Computed values

Task: estimate the r2SCAN on r2SCAN+rVV10 geometries result for 2H-MoS2 (P63/mmc) with Zr on 12.5% of the Mo sites (2.3×10²¹ cm⁻³) (bulk layered crystal, periodic array of neutral dopants, at the undoped r2SCAN+rVV10 lattice, no spin-orbit coupling) (remark: not checked against measurements; one dopant per cell can't show mixed charge states).
Answer: number of free holes per dopant 2

Task: estimate the hybrid DFT (HSE06) result for interstitial H near the interface of amorphous Al2O3 on amorphous Si3N4 (3.8 Å into the amorphous Si3N4 from interface 2, bonded to 1 N at charge +1, bonded to 1 Si at charge -1) (remark: one site in one model; its rebonding leaves an atom further out short of a bond; the H stays a proton, with its electrons on the stack's own atoms).
Answer: net spin moment (charge state 0) 1 μB, length of the H atom's shortest bond, to N (charge state 0) 1.008 Å, intrinsic atomic orbital (IAO) charge of the H atom (charge state 0) 0.32 e and largest Hirshfeld spin of one atom, on Si (charge state 0) 0.51 μB

Task: estimate the rev-vdW-DF2 result for the band of the Si-O stretch of O bonded to Hf and Si (one mode per cell) at the reacting site after the step O-H* + O-Hf(OMe)3* → (O)2Hf(OMe)2* + MeOH (earlier: Hf(OMe)4 monomer binds at O-H and loses OMe as MeOH) on amorphous SiO2 with 4.1 OH per nm² (1.5 nm² cell) (remark: such values missed their lab check in r2SCAN+rVV10; one small patch, and a learned potential made the glass; the product may have lower forms).
Answer: harmonic wavenumber 1001 cm-1

Task: estimate the DFT (r2SCAN) result for an O atom (bonded to 1 In and 2 Ga; 2.35 Å from the defect) at interstitial H (charge -1; as H on metal; nearest metals Ga at 1.6 Å, Ga at 2.3 Å, Ga at 2.5 Å, Ga at 2.7 Å and Ga at 3.0 Å) in amorphous In-Ga-Zn-O (In:Ga:Zn = 2:3:1) (remark: not checked against measurements; a learned potential made the glass; usually not the lowest form at this charge; without the cell's charged background, about 0.2 eV higher per unit of positive charge; with the core hole its sign may differ).
Answer: initial-state O 1s binding-energy shift (relative to its element's mean in the defect-free film) 0.11 eV and initial-state O 1s binding-energy shift (relative to the same atom without the defect) -0.14 eV

Q: What does LDA on r2SCAN+rVV10 geometries give for a free-standing wurtzite (P6_3mc) GaN(0001) slab with 7 cation layers (2×2 cell, 3 OH⁻ on the positive face and 3 H⁺ on the negative face, 1 Y substituting Ga per 35 Å² cell, dopants in the outermost cation layer of the positive face) (remark: not checked against measurements; sensitive to the arrangement of H)?
A: The change on doping in the vacuum-level step (polarization's positive face minus polarization's negative face) is 0.02 eV.

Task: estimate the hybrid DFT (HSE06) result for Cd replacing Si in beta-Si₃N₄ [No. 176] (charge -1, spin 1/2, about Cs symmetry, nucleus: Si with 4 N at 1.72 to 1.73 Å, 1.73 Å from the atom with the most spin, the lower in isotropic coupling's size of 2 such) (remark: the isotropic part lacks core polarization).
Answer: principal ²⁹Si hyperfine value (smallest in size) 27.3 MHz, principal ²⁹Si hyperfine value (middle in size) 27.5 MHz and principal ²⁹Si hyperfine value (largest in size) 29.0 MHz

Q: What does DFT (r2SCAN) give for interstitial Ni in W₂N [No. 141] (remark: not checked against measurements; the host's order may not be its lowest; the ideal crystal is unstable in this method; a lower, disordered structure isn't counted)?
A: The solution energy (against bulk Ni) is 3.27 eV.

Task: estimate the r2SCAN + T-matrix and Boltzmann transport result for Cl on Si's site in diamond cubic Si [Fd-3m] (charge +2, 1 unpaired electron, no free-carrier scattering, 1e20 defects/cm³) (remark: this method missed its lab check on dopants that give free carriers; leaves out scattering by the defect's spin or reorientation; rough, as an atom is too loosely held to be harmonic; its structure depends on the supercell's size).
Answer: mean phonon-defect scattering rate from the mass change alone (1 THz) 0.0018 ns⁻¹, mean phonon-defect scattering rate from the mass change alone (1.5 THz) 0.010 ns⁻¹, mean phonon-defect scattering rate from the mass change alone (2 THz) 0.036 ns⁻¹, mean phonon-defect scattering rate from the mass change alone (3 THz) 0.33 ns⁻¹, mean phonon-defect scattering rate from the mass change alone (4 THz) 2.4 ns⁻¹ and mean phonon-defect scattering rate from the mass change alone (6 THz) 3.1 ns⁻¹

Task: estimate the DFT (LDA) result for monoclinic HfO₂, space group P21/c, with Ba on 3.12% and Ta on 6.25% of cation sites (stress-free, Hf₂₉Ta₂BaO₆₄ SQS supercell, one configuration) (remark: not checked against measurements).
Answer: energy relative to the polar Pca21 phase -40.8 meV per formula unit

Q: What does hybrid DFT (HSE06) give for interstitial H in ordered Mg₀.₂₅Zn₀.₇₅Se [No. 215] (atomically ordered alloy)?
A: The distance from the H atom to its nearest neighbour, Se (charge +1) is 1.48 Å and the distance from the H atom to its nearest neighbour, Zn (charge -1) is 1.67 Å.

Task: estimate the r2SCAN+rVV10 result for one N atom on free-standing graphene with a six-atom hole (one ring) whose 6 rim atoms each carry one H (remark: barely checked against measurements; a lower state that displaces an atom of the sheet isn't counted).
Answer: binding energy (at its deepest site, against the free atom, positive if bound) 1.37 eV, energy relative to ½ N2 (at its deepest site) 3.40 eV and energy relative to an adatom on the pristine sheet (at its deepest site) -0.92 eV

Q: What does LAK on r2SCAN geometries give for an O atom (bonded to 4 Zn; 3.30 Å from the defect) at an O vacancy with one H 3.5 Å away (charge -1; as H on metal; the missing O was bonded to 1 In and 3 Zn; the metals nearest to the vacant site are In at 1.6 Å, Zn at 1.9 Å, Zn at 2.6 Å, Zn at 2.6 Å and Zn at 3.0 Å) in amorphous InZnO_x (In/Zn = 1/5) (remark: such values missed their lab check; a learned potential made the glass; metals trap two of the electrons, and in HSE06 such forms are almost never as stable as charge +1; includes a lasting rearrangement of the glass)?
A: The quadrupole coupling C_Q of ¹⁷O is 2.72 MHz.